Task: estimate the DFT (r2SCAN) result for monoclinic Co$_2$HfSc$_2$ (space group C2/c) (remark: metallic, and in good metals electrons carry most of the heat).
Answer: ratio of bulk modulus to shear modulus 3.37, longitudinal sound velocity 4.46 km s⁻¹, transverse speed of sound 2.06 km s⁻¹, Debye velocity 2.32 km s⁻¹, Debye temperature θ$_D$ 266 K and minimum phonon thermal conductivity 0.71 W/m·K

Q: What does DFT (r2SCAN) give for tetragonal Zn$_2$Ir$_2$Co$_2$TiHf (space group P$\bar{4}$m2)?
A: The Ti quadrupolar coupling magnitude is 1.84 MHz, the highest-frequency Ti NQR line is 0.360 MHz, the V$_{zz}$(Co) is 0.61 ×10²¹ V/m², the η$_Q$(Co) is 0.55, the Co quadrupolar coupling magnitude is 6.15 MHz and the highest-frequency Co NQR line is 1.28 MHz.

Q: What does DFT (r2SCAN) give for tetragonal GaMnGe (space group I4/mmm)?
A: The unscreened Drude ħω_p is 5.18 eV, the minimum Drude plasma frequency over polarization directions is 4.70 eV, the lowest plasmon energy is 16.45 eV, the opaque-surface solar absorptance α$_{sol}$ is 45 %, the luminous transmittance of a 10 nm thick film is 27 % and the hyperbolic bandwidth is 0.00 eV.

Q: What does DFT (r2SCAN) give for La2Ag6Zn3 (space group P-62m)?
A: The hyperbolic bandwidth is 0.00 eV and the mean ε2 over 800–2500 nm (interband only, no Drude term) is 46.

Task: estimate the DFT (r2SCAN) result for tetragonal Ru$_4$EuLaSi$_4$ (space group P4/mmm).
Answer: La 5d partial density of states at the Fermi level per eV per La atom 0.52, La 4f partial density of states at the Fermi level per eV per La atom 0.067, Eu 5d partial density of states at the Fermi level per eV per Eu atom 0.47, Eu 4f partial density of states at the Fermi level per eV per Eu atom 2.03, Ru 4d partial density of states at the Fermi level per eV per Ru atom 0.51 and Si 3p partial density of states at the Fermi level per eV per Si atom 0.21

Task: estimate the DFT (r2SCAN) result for hexagonal Zr$_4$C$_2$SbTe (space group P$\bar{6}$m2).
Answer: Im ε$_{inter}$ at ħω = 0.5 eV 43, Im ε$_{inter}$ at ħω = 0.75 eV 45, Im ε$_{inter}$ at ħω = 1 eV 33, Im ε$_{inter}$ at ħω = 1.25 eV 26, Im ε$_{inter}$ at ħω = 1.5 eV 23 and Im ε$_{inter}$ at ħω = 2 eV 13

Q: What does r²SCAN+rVV10 give for orthorhombic BiLa$_4$NTe (space group Cmcm)?
A: The electron occupation of the 5d subshell per lanthanum atom is 2.0, the band center ε_5d − E$_F$ of occupied La states is -2.11 eV, the electron occupation of the 4f subshell per lanthanum atom is 0.2, the band center ε_4f − E$_F$ of occupied La states is -2.06 eV, the electron occupation of the 6s subshell per bismuth atom is 1.6 and the band center ε_6s − E$_F$ of occupied Bi states is -10.94 eV.

Q: What does DFT (r2SCAN) give for monoclinic Pd$_3$NiZr$_3$As$_4$ (space group Pm)?
A: The elastic tensor component C$_{44}$ is 64.1 GPa, the elastic tensor component C$_{55}$ is 53.6 GPa, the elastic tensor component C$_{66}$ is 69.9 GPa, the elastic tensor component C$_{15}$ is -2.8 GPa, the elastic tensor component C$_{25}$ is 3.3 GPa and the elastic tensor component C$_{35}$ is -7.9 GPa.

Q: What does hybrid DFT (HSE06) give for Cs3GdSb2O6 (space group P-3m1)?
A: The calculated E$_{gap}$ is 3.80 eV.

Task: estimate the DFT (r2SCAN) result for CuTa4Te4Se4 (space group F-43m).
Answer: Im ε$_{inter}$ at ħω = 3 eV 7.9 and Im ε$_{inter}$ at ħω = 5 eV 6.9

Task: estimate the DFT (r2SCAN) result for tetragonal Sn$_2$ZnY (space group P4/mmm).
Answer: E$_{form}$ -0.41 eV atom⁻¹

Q: What does DFT (r2SCAN) give for triclinic GaAu$_6$Pd$_2$ (space group P$\bar{1}$)?
A: The Pd 4d partial density of states at the Fermi level per eV per Pd atom is 0.33, the Au 5d partial density of states at the Fermi level per eV per Au atom is 0.11, the Ga 4s partial density of states at the Fermi level per eV per Ga atom is 0.16 and the Ga 4p partial density of states at the Fermi level per eV per Ga atom is 0.43.